First-principles data

Task: estimate the r²SCAN result for orthorhombic ScZrAl2 in #65.
Answer: product of resistivity and electron mean free path along the least favourable axis 15.7 ×10⁻¹⁶ Ω m²

Task: estimate the r²SCAN result for tetragonal Y2PdPt3Ge4 in #115.
Answer: product of resistivity and electron mean free path along the least favourable axis 26.7 ×10⁻¹⁶ Ω m²